As measured, Co (hcp, P63/mmc) has a work function of 5 eV. At the PBEsol level, Co (20-21) (space group #194) (vicinal, unreconstructed, terrace plane: (10-10), terrace termination: short d<sub>12</sub>, edge termination: lowest PBEsol energy, min. CN: 8 (Co)) (remark: not checked against measurements) shows a vacuum work function of 4.88 eV.
At the RPBE level, Al(111) with Mg in a quarter of its top layer (remark: the added element's arrangement is assumed) shows a vacuum work function of 3.63 eV.
According to r2SCAN, cleavage fracture on a (111) plane decorated with Ga_Ir substitutional defects in Ir (space group #225) (Γ_Ga = 3.91 nm⁻² (1 per 4 primitive 2D cells), cell charge q = 0, cut between atomic planes spaced by 2.22 Å, post-cleavage state with Ga on the geometry-optimized surface) has a vacuum work function (of the face with Ga) of 5.22 eV.
At the RPBE level, the I-covered Pt(111) surface at θ = 0.25 ML (remark: the added element's arrangement is assumed) shows a vacuum work function of 4.46 eV.
When TiN (Fm-3m) is measured, the work function is 3.74 eV. At the LDA on rescaled PBEsol geometries level, TiN (335) (space group #225) (unreconstructed step vicinal to Ti-terminated (111), second-lowest-energy edge termination in PBEsol at midway chemical potentials, least-coordinated atom Ti with 3 neighbours, 0.33 excess N per step period relative to bulk and terraces) (remark: not checked against measurements) shows a vacuum work function of 4.28 eV.
Experimentally, Ni (Fm-3m) has a work function of 4.9 eV (photoelectric). According to r2SCAN+rVV10 on rescaled PBEsol geometries, Ni (354) (space group #225) (miscut from (111), without reconstruction) (remark: not checked against measurements) has a vacuum work function of 4.69 eV.